First-principles data

At the r²SCAN level, an O atom (bonded to 1 In, 1 Ga and 2 Zn at 1.88 to 2.17 Å) in amorphous In-Ga-Zn-O (In:Ga:Zn = 5:1:6) (quenched sample no. 5, free of defects) (remark: such values missed their lab check; a learned potential made the glass) shows a quadrupole coupling C_Q of ¹⁷O of -1.73 MHz and a field-gradient asymmetry η of 0.41. At the r²SCAN level, an O atom (bonded to 3 In and 1 Ga at 1.87 to 2.17 Å) in amorphous In-Ga-O with In:Ga = 3:1 (quenched sample no. 5, free of defects) (remark: such values missed their lab check; a learned potential made the glass) shows a quadrupole coupling C_Q of ¹⁷O of 1.93 MHz and a field-gradient asymmetry η of 0.64. According to LAK on r2SCAN geometries, an O atom (bonded to 4 In; 2.83 Å from the defect) at interstitial H (charge -1; as a hydroxyl; nearest metals In at 2.5 Å, In at 2.5 Å, Zn at 2.5 Å, In at 2.6 Å and In at 2.7 Å) in amorphous In-Ga-Zn-O (In:Ga:Zn = 5:1:3) (remark: such values missed their lab check; a learned potential made the glass; it may ionize in a larger cell; metals trap two of the electrons, and in HSE06 such forms are almost never as stable as charge +1; includes a lasting rearrangement of the glass; the sign means little, as η is near 1) has a quadrupole coupling C_Q of ¹⁷O of -1.06 MHz. According to r²SCAN, an O atom (bonded to 2 In and 2 Zn; 3.08 Å from the defect) at an O vacancy with one H 2.5 Å away (charge -1; as H on metal; the missing O was bonded to 2 Ga and 1 Zn; the metals nearest to the vacant site are Ga at 1.4 Å, Zn at 1.6 Å, Ga at 2.9 Å, Ga at 3.4 Å and Zn at 3.4 Å) in amorphous In-Ga-Zn-O (In:Ga:Zn = 2:3:1) (remark: such values missed their lab check; a learned potential made the glass; metals trap two of the electrons, and in HSE06 such forms are almost never as stable as charge +1; the sign means little, as η is near 1) has a quadrupole coupling C_Q of ¹⁷O of -1.47 MHz and a field-gradient asymmetry η of 0.91. At the r²SCAN level, an O atom (bonded to 3 In and 1 Zn at 2.06 to 2.23 Å) in amorphous In-Ga-Zn-O (In:Ga:Zn = 2:1:2) (quenched sample no. 5, free of defects) (remark: such values missed their lab check; a learned potential made the glass) shows a quadrupole coupling C_Q of ¹⁷O of -3.75 MHz and a field-gradient asymmetry η of 0.60. At the LAK on r2SCAN geometries level, an O atom (bonded to 1 In, 1 Ga and 1 Zn; 2.84 Å from the defect) at an O vacancy holding one H (charge -1; as H on metal; the missing O was bonded to 1 In and 2 Zn; nearest metals Zn at 1.8 Å, Zn at 2.0 Å, In at 2.1 Å, In at 3.3 Å and Ga at 3.4 Å) in amorphous In-Ga-Zn-O (In:Ga:Zn = 3:1:2) (remark: such values missed their lab check; a learned potential made the glass; it may ionize in a larger cell; metals trap two of the electrons, and in HSE06 such forms are almost never as stable as charge +1) shows a quadrupole coupling C_Q of ¹⁷O of 4.02 MHz. According to r²SCAN, an O atom (bonded to 2 In and 2 Zn; 3.13 Å from the defect) at an O vacancy (charge 0; the missing O was bonded to 1 Ga and 3 Zn; nearest metals Ga at 1.6 Å, Zn at 1.7 Å, Zn at 1.9 Å, Zn at 2.4 Å and Zn at 3.4 Å) in amorphous In-Ga-Zn oxide (In:Ga:Zn = 2:1:3) (remark: such values missed their lab check; a learned potential made the glass) has a quadrupole coupling C_Q of ¹⁷O of -2.41 MHz and a field-gradient asymmetry η of 0.59. According to HSE06 on r2SCAN geometries, an O atom (bonded to 2 In and 2 Zn; 3.14 Å from the defect) at an O vacancy holding one H (charge -1; as H on metal; the missing O was bonded to 1 In and 3 Zn; nearest metals In at 1.5 Å, Zn at 1.8 Å, Zn at 1.9 Å, Zn at 2.2 Å and In at 3.3 Å) in amorphous In-Zn-O with In:Zn = 1:3 (remark: such values missed their lab check; a learned potential made the glass; it may ionize in a larger cell; metals trap two of the electrons, and in HSE06 such forms are almost never as stable as charge +1) has a quadrupole coupling C_Q of ¹⁷O of 1.84 MHz. At the r²SCAN level, an O atom (bonded to 2 In, 1 Ga and 1 Zn; 2.91 Å from the defect) at an O vacancy holding one H (charge +1; as H on metal; the missing O was bonded to 2 In and 1 Ga; nearest metals Ga at 1.7 Å, In at 2.4 Å, In at 2.6 Å, In at 3.3 Å and In at 3.6 Å) in amorphous In-Ga-Zn-O (In:Ga:Zn = 4:1:1) (remark: such values missed their lab check; a learned potential made the glass) shows a quadrupole coupling C_Q of ¹⁷O of -3.36 MHz and a field-gradient asymmetry η of 0.81. According to LAK on r2SCAN geometries, an O atom (bonded to 2 In and 2 Zn; 3.59 Å from the defect) at an O vacancy (charge +2; the missing O was bonded to 2 In and 2 Zn; nearest metals Zn at 2.1 Å, Zn at 2.2 Å, In at 2.3 Å, In at 2.8 Å and In at 3.3 Å) in amorphous In-Zn-O with In:Zn = 1:1 (remark: such values missed their lab check; a learned potential made the glass) has a quadrupole coupling C_Q of ¹⁷O of 3.35 MHz. At the r²SCAN level, an O atom (bonded to 1 Ga and 2 Zn; 2.84 Å from the defect) at interstitial H (charge -1; as H on metal; nearest metals Ga at 1.6 Å, Zn at 1.8 Å, Ga at 2.9 Å, Ga at 3.2 Å and In at 3.4 Å) in amorphous In-Ga-Zn-O (In:Ga:Zn = 3:2:1) (remark: such values missed their lab check; a learned potential made the glass; usually not the lowest form at this charge) shows a quadrupole coupling C_Q of ¹⁷O of 4.98 MHz and a field-gradient asymmetry η of 0.73. According to HSE06 on r2SCAN geometries, an O atom (bonded to 3 In at 2.08 to 2.14 Å) in amorphous In-Zn oxide (In:Zn = 5:1) (defect-free, quenched sample 6) (remark: such values missed their lab check; a learned potential made the glass) has a quadrupole coupling C_Q of ¹⁷O of 5.95 MHz. At the LAK on r2SCAN geometries level, an O atom (bonded to 2 In and 1 Ga; 3.44 Å from the defect) at interstitial H (charge -1; as H on metal; nearest metals In at 1.9 Å, In at 1.9 Å, Ga at 2.3 Å, In at 3.2 Å and Ga at 3.3 Å) in amorphous In-Ga-O with In:Ga = 2:1 (remark: such values missed their lab check; a learned potential made the glass; usually not the lowest form at this charge) shows a quadrupole coupling C_Q of ¹⁷O of 4.40 MHz. According to HSE06 on r2SCAN geometries, an O atom (bonded to 1 In and 2 Ga; 3.86 Å from the defect) at interstitial H (charge -1; as H on metal; nearest metals In at 1.8 Å, In at 2.0 Å, Ga at 2.8 Å, Ga at 2.8 Å and In at 3.2 Å) in amorphous In-Ga-O with In:Ga = 1:5 (remark: such values missed their lab check; a learned potential made the glass; usually not the lowest form at this charge; includes a lasting rearrangement of the glass) has a quadrupole coupling C_Q of ¹⁷O of 6.79 MHz. According to HSE06 on r2SCAN geometries, an O atom (bonded to 1 In and 3 Zn at 1.95 to 2.28 Å) in amorphous In-Zn oxide (In:Zn = 1:2) (defect-free, quenched sample 3) (remark: such values missed their lab check; a learned potential made the glass) has a quadrupole coupling C_Q of ¹⁷O of 3.62 MHz. At the LAK on r2SCAN geometries level, an O atom (bonded to 3 Ga; 2.67 Å from the defect) at an O vacancy with one H 2.6 Å away (charge -1; as H on metal; the missing O was bonded to 4 Ga; the metals nearest to the vacant site are Ga at 1.5 Å, Ga at 1.8 Å, Ga at 2.3 Å, Ga at 2.3 Å and Ga at 3.3 Å) in amorphous Ga2O3 (remark: such values missed their lab check; a learned potential made the glass; metals trap two of the electrons) shows a quadrupole coupling C_Q of ¹⁷O of 5.91 MHz. At the r²SCAN level, an O atom (bonded to 1 Ga and 3 Zn; 2.90 Å from the defect) at interstitial H (charge -1; as a hydroxyl; nearest metals Ga at 2.4 Å, Zn at 2.5 Å, Zn at 2.5 Å, Ga at 2.8 Å and Ga at 3.0 Å) in amorphous Ga-Zn oxide (Ga:Zn = 1:1) (remark: such values missed their lab check; a learned potential made the glass; metals trap two of the electrons; the sign means little, as η is near 1) shows a quadrupole coupling C_Q of ¹⁷O of -2.28 MHz and a field-gradient asymmetry η of 0.91. According to LAK on r2SCAN geometries, an O atom (bonded to 4 In; to 3 In without the defect; 3.88 Å from the defect) at an O vacancy (charge +2; the missing O was bonded to 3 In and 1 Zn; nearest metals Zn at 2.1 Å, In at 2.4 Å, In at 2.5 Å, In at 3.0 Å and Zn at 3.7 Å) in amorphous In-Zn-O with In:Zn = 2:1 (remark: such values missed their lab check; a learned potential made the glass; includes a lasting rearrangement of the glass; the sign means little, as η is near 1) has a quadrupole coupling C_Q of ¹⁷O of -1.59 MHz. According to LAK on r2SCAN geometries, an O atom (bonded to 2 In and 1 Zn; 3.94 Å from the defect) at an O vacancy (charge +2; the missing O was bonded to 2 In and 1 Ga; nearest metals In at 2.0 Å, In at 2.3 Å, Ga at 2.5 Å, In at 3.1 Å and In at 3.4 Å) in amorphous In-Ga-Zn-O (In:Ga:Zn = 2:1:1) (remark: such values missed their lab check; a learned potential made the glass; includes a lasting rearrangement of the glass) has a quadrupole coupling C_Q of ¹⁷O of 3.84 MHz. According to HSE06 on r2SCAN geometries, an O atom (bonded to 1 Ga and 3 Zn; to 1 Ga and 2 Zn without the defect; 3.49 Å from the defect) at interstitial H (charge -1; as a hydroxyl; nearest metals Zn at 2.4 Å, Zn at 2.5 Å, Zn at 2.5 Å, Zn at 2.6 Å and Ga at 2.8 Å) in amorphous Ga-Zn-O with Ga:Zn = 1:5 (remark: such values missed their lab check; a learned potential made the glass; metals trap two of the electrons, and in HSE06 such forms are almost never as stable as charge +1; includes a lasting rearrangement of the glass) has a quadrupole coupling C_Q of ¹⁷O of -2.07 MHz. According to LAK on r2SCAN geometries, an O atom (bonded to 1 In, 1 Ga and 2 Zn; 3.06 Å from the defect) at interstitial H (charge +1; as a hydroxyl; nearest metals Ga at 2.5 Å, In at 2.7 Å, Ga at 2.9 Å, In at 3.1 Å and Zn at 3.1 Å) in melt-quenched amorphous InGaZnO4 (quench rate 3 K/ps) (remark: such values missed their lab check; a learned potential made the glass) has a quadrupole coupling C_Q of ¹⁷O of -2.31 MHz. According to LAK on r2SCAN geometries, an O atom (neighbours Zn at 1.95 Å (which has 4 O), Zn at 1.96 Å (4 O), Zn at 2.15 Å (4 O), In at 2.18 Å (6 O); 2.9 Å from the defect) at an O vacancy holding one H (charge +1; as H on metal; the missing O was bonded to 2 In and 2 Zn; nearest metals Zn at 2.0 Å, Zn at 2.0 Å, In at 2.2 Å, In at 2.9 Å and Zn at 3.2 Å) in amorphous In-Zn-O with In:Zn = 1:5 (remark: such values missed their lab check; a learned potential made the glass; the sign means little, as η is near 1) has a quadrupole coupling C_Q of ¹⁷O of 1.46 MHz and a field-gradient asymmetry η of 0.93. According to r²SCAN, an O atom (bonded to 3 Ga; 3.68 Å from the defect) at an O vacancy (charge +2; the missing O was bonded to 3 Ga; nearest metals Ga at 2.0 Å, Ga at 2.2 Å, Ga at 2.3 Å, Ga at 3.2 Å and In at 3.5 Å) in amorphous In-Ga-O with In:Ga = 1:1 (remark: such values missed their lab check; a learned potential made the glass) has a quadrupole coupling C_Q of ¹⁷O of 5.12 MHz and a field-gradient asymmetry η of 0.68. At the r²SCAN level, an O atom (bonded to 2 Ga and 1 Zn; 2.93 Å from the defect) at an O vacancy holding one H (charge -1; as H on metal; the missing O was bonded to 2 Ga and 2 Zn; nearest metals Ga at 1.6 Å, Ga at 2.1 Å, Zn at 2.4 Å, Zn at 3.3 Å and Zn at 3.4 Å) in amorphous Ga-Zn oxide (Ga:Zn = 2:1) (remark: such values missed their lab check; a learned potential made the glass; metals trap two of the electrons; includes a lasting rearrangement of the glass) shows a quadrupole coupling C_Q of ¹⁷O of 5.53 MHz and a field-gradient asymmetry η of 0.18.